A surface Hf atom (bonded to 6 O, and to F of the adsorbate; 1.6 Å below the adsorbate-free surface's top heavy atom) beside intact adsorbed CF2 on hydroxylated monoclinic HfO2(-111) surface (2.3 terminal OH/nm², 2.3 bridging OH/nm²) (surface coverage 0.76 nm⁻²) was studied in PBEsol ΔSCF on r²SCAN+rVV10 geometries (remark: its lab check passed, but had no case like this; at best metastable, as a reacted form is lower; a bond of the surface opens; less sure for a transition metal in a compound), where its Hf 4f7/2 BE shift from the substrate signal equals 0.34 eV.